Task: estimate the transition-state theory on HSE06-D3(BJ)//r2SCAN+rVV10 result for the reaction Al-O-H* + SiCl4 → Al-O-SiCl3* + HCl (next cycle's ligand exchange; following O-H* + AlMe3 → O-AlMe2* + CH4 and then O-AlMe2* + H2O → O-AlMe(OH)* + CH4 and then O-AlMe(OH)* + H2O → O-Al(OH)2* + CH4; the grafted Al is bonded to one O and one OH of the surface) on α-cristobalite SiO2(101) with a single-silanol density of 4.9 nm⁻² (1.63 nm² cell) (remark: r2SCAN+rVV10 missed its lab check on barriers; a barrierless path may exist; the starting surface has a lower form).
Answer: log10 of the reaction rate per free site (s⁻¹) from the gas phase at 1 Torr and 100 °C 2.7, log10 of the reaction rate per free site (s⁻¹) from the gas phase at 1 Torr and 200 °C 2.3, log10 of the reaction rate per free site (s⁻¹) from the gas phase at 1 Torr and 300 °C 2.1, log10 of the reaction rate per free site (s⁻¹) from the gas phase at 1 Torr and 400 °C 2.0, log10 surface reaction rate constant (s⁻¹, from the adsorbed state, 100 °C) 6.5 and log10 surface reaction rate constant (s⁻¹, from the adsorbed state, 200 °C) 7.5

Q: What does HSE06 ΔSCF on r2SCAN+rVV10 geometries give for a Si atom (bonded to 4 F, and to O of the surface) of intact adsorbed SiF4 on hydroxylated (001) face of monoclinic-phase HfO2 bearing 7.6 bridging OH groups per square nanometer (coverage 0.95 per nm²) (remark: not checked against measurements)?
A: The Si 2p3/2 XPS peak shift in binding energy, referenced to Si with 4 bonded F neighbours in SiF4 vapour is -3.13 eV.

Task: estimate the r2SCAN result for Be_Al-Va_Al in wurtzite aluminum nitride (in its lowest form at each charge) (remark: the spin is unsure; not checked against measurements).
Answer: lowest principal value of the elastic dipole tensor for q = -1, EF = E_VBM (positive = expansive) -7.2 eV, intermediate principal value of the elastic dipole tensor (positive = expansive) for charge state -1, Fermi level at the VBM 1.9 eV and largest principal elastic dipole component, q = -1, Fermi level referenced to and set at the VBM (positive sign for lattice dilation) 5.0 eV

Q: What does transition-state theory with Eckart tunneling on r2SCAN-D4//ωB97X-D3(BJ) give for the gas-phase addition MoOCl4 + SiH3N(CH3)2 → Mo(N(CH3)2)(SiH3O)Cl4 (remark: not checked against measurements; may be far slower at low pressure)?
A: The base-10 logarithm of the limiting high-pressure rate constant k∞ in cm³ molecule⁻¹ s⁻¹ at 100 °C is -24.8, the base-10 logarithm of the limiting high-pressure rate constant k∞ in cm³ molecule⁻¹ s⁻¹ at 200 °C is -23.0, the base-10 logarithm of the limiting high-pressure rate constant k∞ in cm³ molecule⁻¹ s⁻¹ at 300 °C is -21.8 and the base-10 logarithm of the limiting high-pressure rate constant k∞ in cm³ molecule⁻¹ s⁻¹ at 400 °C is -20.9.